Q: What does one-shot HSE06 on r²SCAN+rVV10 orbitals and geometries give for a free-standing (111) film of 5 cation layers cut from polar orthorhombic (Pca21) HfO2 (polar axis c, with 4 × (O replaced by 2 F) on each face per 45 Å² cell) (remark: not checked against measurements; includes the effect of the field from its faces' net charge)?
A: The excess energy normalised to surface area, averaged over both sides, taking the crystal and free HF and H₂O at 0 K as zero is -0.971 J/m2 and the E_rel w.r.t. bulk monoclinic P21/c, HF(g) and H₂O(g) at 0 K is -200.5 meV per cation.